DFT results

AlBAsSb in Pmm2 by PBEsol -> vt (polycrystal) 3.178 km s⁻¹, Debye temperature ΘD from the average sound velocity 383.8 K
ordered Sr0.5Ca0.5B2C2 in I422 by PET-MAD-S 1.6 (machine-learned potential) -> vt (polycrystal) 5.424 km s⁻¹, Debye temperature ΘD from the average sound velocity 796.8 K
Ge in Cmcm by r²SCAN -> vt (polycrystal) 2.924 km s⁻¹, Debye temperature ΘD from the average sound velocity 330.9 K; vs lab value: Ge (cubic, Fd-3m): transverse speed of sound = 3.2 km/s; Ge (phase not stated): Debye temperature = 374 K (low-temperature value)
ordered Al0.5Ga1.5Te3 in P1 by PBEsol -> vt (polycrystal) 1.788 km s⁻¹, Debye temperature ΘD from the average sound velocity 188.3 K